Crystal & Symmetry & System & Functional & Remark & Density of states within about 0.4 eV of the Fermi level [states/eV per atom] \\
\hline
Cs2BiF6 & P-3m1 & neutral Cs vacancy, 27-atom cell & r2SCAN & doubtful: the average over energy may be far from the value at the Fermi level itself, and can even change the other way & 0.316 \\